Calculated properties

[optB88-vdW//rev-vdW-DF2] reaction MoF₅* + SiCl₃* → MoF₄* + SiCl₃F* on tetragonal MoSi₂(110) with a mixed Mo/Si termination (remark: the same calculation in rev-vdW-DF2 missed its lab check): E_TS − E_IS, with the reactants adsorbed separately as the initial state = 0.74 eV
[r²SCAN] amorphous In-Ga-Zn-O (In:Ga:Zn = 2:3:1), Zn atom (neighbours O at 2.02, 2.06, 2.08 and 2.18 Å; H at 1.69 Å; nearest metal In at 3.21 Å; 1.69 Å from the defect) at an O vacancy holding one H (charge -1; as H on metal; the missing O was bonded to 1 In, 1 Ga and 1 Zn; nearest metals In at 1.8 Å, Zn at 2.1 Å, Ga at 2.3 Å, In at 3.2 Å and In at 3.3 Å) (remark: not checked against measurements; a learned potential made the glass; it may ionize in a larger cell; metals trap two of the electrons, and in HSE06 such forms are almost never as stable as charge +1; includes a lasting rearrangement of the glass; without the cell's charged background, about 0.2 eV higher per unit of positive charge; with the core hole its sign may differ): Zn 1s BE shift (initial state only) vs. mean Zn BE of the defect-free film = -0.14 eV, defect-induced initial-state shift in the Zn 1s binding energy of the same atom = 0.04 eV
[PBEsol on HSE06 geometries] SiO₂ on (11̄00)-oriented GaN, Ga dangling bond (backed by three N) (charge +1; 1.0 Å into the GaN from the interface; nearest its centre are Ga at 0.0 Å, N at 1.9 Å and N at 1.9 Å) in a stack (remark: atoms' shifts narrowly missed their lab check; one small model of the interface): initial-state shift in the 2p binding energy of one silicon atom caused by the defect centered 3.1 Å away = 0.69 eV, initial-state ΔBE(Ga 2p) due to the defect (avg. of 3 atoms, 3.2 Å from defect center) = 0.52 eV, initial-state shift in the 1s binding energy of one oxygen atom caused by the defect centered 3.2 Å away = 0.76 eV, initial-state shift in the 2p binding energy of one gallium atom caused by the defect centered 3.3 Å away = 0.55 eV, initial-state shift in the 1s binding energy of one oxygen atom caused by the defect centered 3.4 Å away = 0.68 eV, initial-state shift in the 1s binding energy of one nitrogen atom caused by the defect centered 3.4 Å away = 0.51 eV
[PBEsol ΔSCF on r²SCAN+rVV10 geometries] bare β-Si3N4(0001), F atom (in F2S; bonded to S; F-S 1.54 Å) of reacted SF6 (split into F2S (on N) and 4 × F (on Si)), coverage 0.67 per nm² (remark: its lab check passed, but had no case like this; the surface is metastable, as it has a lower form; other products may be lower): E_B(F 1s) (adsorbate-free surface E_vac = 0, calibrated to one experimental line) = 693.54 eV
[DD-PBE0 on HSE06 geometries] rutile GeO₂ [P4₂/mnm], iridium at the germanium position (IrGe), charge 0, spin 1/2, about D2h symmetry, nucleus: O with 3 Ge at 1.88 to 1.91 Å, 3.93 Å from the atom with the most spin, mean of 8 alike: isotropic ¹⁷O HFCC = -0.82 MHz, ¹⁷O anisotropic HFCC A_aniso (A∥ = A_iso + 2A_aniso) = -0.48 MHz, ¹⁷O quadrupole coupling constant = 7.99 MHz, Voronoi atomic spin population ρ = 0.002 electrons
[DD-RSH-CAM] YAl₃N₄ [Cm], rhodium at the aluminum position (RhAl), ordered alloy, Wyckoff position 2a, coordinated by 4 N at an average distance of 1.95 Å: highest stable charge q = 2 e, lower end of the stable charge-state range = -2 e
[ωB97M-V//ωB97X-D3(BJ)] protolytic elimination of H₂ from SiHI₂NH₂ + NH₃ to form SiI₂(NH₂)₂ in the gas phase: Eckart-barrier tunneling enhancement factor at the highest saddle point at 100 °C = 7.2, Eckart-barrier tunneling enhancement factor at the highest saddle point at 200 °C = 2.9, Eckart-barrier tunneling enhancement factor at the highest saddle point at 300 °C = 2, Eckart-barrier tunneling enhancement factor at the highest saddle point at 400 °C = 1.6
[HSE06 on r²SCAN geometries] amorphous gallium zinc oxide with an atomic Ga:Zn ratio of 2:1, O atom (of a hydroxyl; neighbours Zn at 2.03 Å (which has 4 O), Ga at 2.04 Å (5 O), Zn at 2.15 Å (4 O); H at 0.970 Å; 0.97 Å from the defect) at interstitial H (charge -1; as a hydroxyl; nearest metals Ga at 2.4 Å, Zn at 2.4 Å, Zn at 2.5 Å, Ga at 3.0 Å and Ga at 3.4 Å) (remark: such values missed their lab check; a learned potential made the glass; metals trap two of the electrons; includes a lasting rearrangement of the glass): C_Q(¹⁷O) = -5.58 MHz, EFG tensor asymmetry = 0.61
[LAK on r²SCAN geometries] amorphous In-Zn oxide (In:Zn = 2:1), O atom (bonded to 4 In; 3.53 Å from the defect) at an O vacancy (charge +2; the missing O was bonded to 2 In and 2 Zn; nearest metals Zn at 2.0 Å, In at 2.2 Å, Zn at 2.3 Å, In at 2.4 Å and In at 3.6 Å) (remark: such values missed their lab check; a learned potential made the glass; includes a lasting rearrangement of the glass): C_Q(¹⁷O) = 1.66 MHz
[r²SCAN + T-matrix and Boltzmann transport] bixbyite In2O3 [Ia-3], Mn on In's site, C2-symmetric In site, charge +1, 3 unpaired electrons, no free-carrier scattering, 1e20 defects/cm³ (remark: this method missed its lab check on dopants that give free carriers; leaves out scattering by the defect's spin or reorientation): phonon thermal conductivity at 300 K with the defect's mass mismatch but unchanged force constants = 13.1 W/(m·K)
[binary-encounter-Bethe (BEB) theory on Hartree-Fock orbitals with an ωB97M-V threshold] gaseous Te(NHMe)(NEtMe), name: (ethylmethylamido)(methylamido)tellurium (remark: not checked against measurements): electron energy E_max at peak ionization cross section = 70 eV
[ωB97X-D3(BJ)] gas-phase protolytic ligand exchange between IrCl₃ and (CH₃)₂NNH₂ forming Ir(CH₃N(CH₃)NH)Cl₂ and HCl: entropy of reaction at 298 K and 1 bar = -50.2 J/(mol K), ZPE correction to ΔH_rxn = -7.7 kJ/mol
[PBEsol on HSE06 geometries] m-ZrO₂, scandium–germanium defect pair (ScZr–GeZr), charge 0, spin 1/2, about C1 symmetry, nucleus: Sc with 6 O at 2.05 to 2.28 Å, part of the defect, 2.85 Å from the atom with the most spin (remark: not checked against measurements; a lower, rearranged state exists): eQV_zz/h at the ⁴⁵Sc nucleus = -29.8 MHz
[HSE06 (partly with r²SCAN force constants) + T-matrix and Boltzmann transport] beta-Ga2O3 [C2/m], Cr on Ga's site, octahedral Ga site, charge +1, 2 unpaired electrons, no free-carrier scattering, 1e20 defects/cm³, axes b < c < a (remark: the same calculation in r2SCAN missed its lab check on dopants that give free carriers; the defect's scattering is probably a little low; leaves out scattering by the defect's spin or reorientation; the change in the bonds probably reaches beyond the atoms calculated): lattice thermal conductivity κ_lat in the [100] direction at 300 K = 10.8 W/(m·K), b-axis lattice thermal conductivity κ_lat at 300 K = 16.9 W/(m·K), lattice thermal conductivity κ_L along c* at 300 K = 14.5 W/(m·K)
[HSE06] MgZnSe₂ [P4̄m2], cadmium at the magnesium position (CdMg), ordered phase of the alloy: minimum Cd–Se interatomic distance in charge state 0 = 2.60 Å, off-center distance of the Cd dopant, charge state 0 = 0.01 Å
[r²SCAN+rVV10//rev-vdW-DF2] reaction Ru(chd)(CO)3* → Ru(cyclo[CH2CHCHCHCHCH])(CO)3* + H* on Ru(10-15) precovered with 5.9 O per nm², 1.69 nm² cell, chd: 1,3-cyclohexadiene (remark: the same calculation in rev-vdW-DF2 missed its lab check on clean surfaces' barriers; a ligand is bound by another atom than usual; the layer rearranges into a higher form than its reference, and a lower one may exist; an adsorbed state may be short-lived; the search may have missed a lower arrangement of the layer): reaction barrier measured from the adsorbed reactant = 1.33 eV
[ωB97X-D3(BJ)] gas-phase oxidative addition Ru(chd)(CO)2 + HF → RuH(chd)F(CO)2, chd: 1,3-cyclohexadiene: activation entropy at 298 K and 1 bar relative to the separated reactants on the singlet surface = -140.3 J/(mol K), zero-point energy of the singlet transition state relative to the separated reactants = -2.9 kJ/mol
[DD-r²SCAN] Ge, tin–sulfur defect pair (SnGe–SGe), spin-polarized, total moment 1 μB at charge state +1 and 0 μB at charge state 0 (remark: it has rearranged away from the named sites; from an extrapolated curve; such values missed their lab check): Franck–Condon shift d_FC in charge state +1, from the geometry of charge state 0 = 0.63 eV
[r²SCAN on a learned potential's geometries] additional O atom in a-Zr₄₁Si₁₁N₄₈, mean of the per-cell values (remark: a learned potential made the glass; too high, as those sites weren't relaxed in DFT): median energy of its other sites above the most stable = 3.11 eV
[ωB97M-V/SMD//B3LYP-D4 with 12 explicit outer waters] [Co(C₆H₈N₃O₂)(H₂O)₃]+ in aqueous media, octahedral, quartet, ligand bound by 1 amine N, 1 carboxyl O and 1 ring N, protonated at ring N; ligand, in any protonation state: L-histidinate: net IAO charge on the outer-sphere waters = 0.06 e
[rev-vdW-DF2] gaseous Os(C12H13)(C5Me5) (C12H13 has SMILES CC1(C)C=CC=C2C=CC=C[C-]21), from the P21/c structure with 4 formula units per primitive unit cell, hypothetical, modelled on the Ru analogue's crystal packing: μ = 1.86 D, Os-C bond length (avg.) = 2.215 Å
[r²SCAN] Ni substituting for Ti at the (131) twin boundary in C54 TiSi2, one solute atom per 0.73 nm², with a the shortest axis and c the longest (remark: not checked against measurements): Rice-Wang change in cleavage work per impurity atom (negative when embrittling), impurity left in place on cleavage = -0.43 eV, work of separation with solute minus that without, per area (solute not moved to another surface site after cleavage) = -0.09 J m⁻², surface binding energy of the solute with respect to a substitutional site in bulk TiSi₂, solute left in place on cleavage, negative for binding = -1.21 eV
[LDA] Ca/Si co-substituted wurtzite GaN with cation-site fractions of 8.33% Ca and 8.33% Si, uniform switching path through layered-hexagonal, (0001) film, ε_biax = +2%, one quasirandom Ga₄₀Ca₄Si₄N₄₈ cell (remark: the same calculation in r2SCAN+rVV10 missed its lab check; real films switch at far lower fields): intrinsic switching field from the maximum slope of the energy path, forward = 35.3 MV/cm, theoretical intrinsic coercivity from the steepest slope of the polarization-reversal path, backward = 33.7 MV/cm
[transition-state theory on HSE06-D3(BJ)//r²SCAN+rVV10 with a CCSD(T) cluster correction] hydroxylated α-cristobalite SiO₂(101) (single silanols, 4.9 OH/nm²), reaction O-SnI3* + H2O → O-SnI2(OH)* + HI (co-reactant's ligand exchange; following O-H* + SnI4 → O-SnI3* + HI; the grafted Sn is bonded to one O of the surface), calculated in a cell of 1.63 square nanometers (remark: r2SCAN+rVV10 missed its lab check on barriers; the products lie above the transition state; the saddle may be that of another motion): log10(k_f/s⁻¹) at 300 °C starting from the adsorbed pre-reaction complex = 1.6, log10(k_f/s⁻¹) at 400 °C starting from the adsorbed pre-reaction complex = 3.1
[r²SCAN+rVV10] c-HfO₂ (111) slab in vacuum (Fm-3m, 5 cation layers), 1 HF(ads) per side per cell, cell area 44 Å² (remark: not checked against measurements; the film left that phase as it relaxed, and what it became depends on the search): cation sublattice layer spacing L1–L2 (L1 at the surface, both faces averaged) = 2.950 Å, cation sublattice layer spacing L2–L3 (L1 at the surface, both faces averaged) = 2.960 Å
[r²SCAN on HSE06 geometries] hexagonal BN, vacancy–magnesium defect pair (VN–MgB), at the measured lattice, charge +1, spin 1/2, about Cs symmetry, nucleus: N with 3 B at 1.44 Å, 2.44 Å from the atom with the most spin, mean of 2 alike (remark: in a test radical the isotropic part was over 25% off the all-electron value): isotropic ¹⁴N hfcc = 5.66 MHz, ¹⁴N anisotropic hyperfine constant b (A∥ = a + 2b) = 1.86 MHz
[r²SCAN] H interstitial in 1:1:1 (In:Ga:Mg) amorphous In-Ga-Mg oxide, 154-atom cell, configuration 6, Fermi energy at the conduction band edge, ½H₂ reference (remark: a learned potential made the glass; the activation energy is too high, to judge by measurements on In-Ga-Zn oxides): formation plus migration energy for long-range diffusion, from the lowest-energy site, charge state +1 = 0.50 eV
[PBEsol] polar orthorhombic (Pca21) Hf0.5Zr0.5O2 with Sr on 3.12% of the cation sites and Ta on 6.25% of the cation sites, stress-free, one quasi-random Zr15Hf14Ta2SrO64 cell, uniform polarization reversal with oxygen crossing the cation planes, through Pbcm (remark: not checked against measurements): ferroelectric switching energy barrier = 140.9 meV per formula unit, relative energy of the reversed state (initial state = 0, dopants not redistributed) = -0.9 meV per formula unit, ferroelectric polarization P_s along c, half of the total reversal 2P_s = 66.8 μC cm⁻²
[PBE0-D3(BJ)//ωB97X-D3(BJ)] pre-reaction complex of the gas-phase ligand exchange HfF₄ + SiH(CH₃)₃ → HfHF₃ + SiF(CH₃)₃, multiplicity: singlet (remark: not checked against measurements): H − H(separated reactants) at 298 K = -31.8 kJ/mol
[B3LYP-D4/C-PCM] second intermediate in the aqueous cleavage of the Si-Si bond of Si(OSiH3)(SiH3)2-SiH3 (a cluster model of silicon under its native oxide) by HF2⁻, 3 further explicit waters, etchant at 1 mol/L, associative path; at this point: with the bond broken and a new group on the center: Si–Si distance to the leaving group = 3.847 Å, Si-F bond length (entering group) = 1.649 Å, new bond–leaving group bond angle = 173 degrees
[r²SCAN-D4//ωB97X-D3(BJ)] electron-induced charge-separating dissociation of the isolated MoCl₅(THF) complex into MoCl₅⁻ and THF⁺, with the electron scattered, thf: tetrahydrofuran (remark: not checked against measurements): thermochemical reaction threshold ΔE(0 K) = 5.90 eV
[ωB97M-V//ωB97X-D3(BJ)] the reactant complex of the gas-phase ligand exchange NbI5 + Al(CH3)2Cl → NbClI4 + Al(CH3)2I, singlet (remark: not checked against measurements): H − H(separated reactants) at 298 K = -37.7 kJ/mol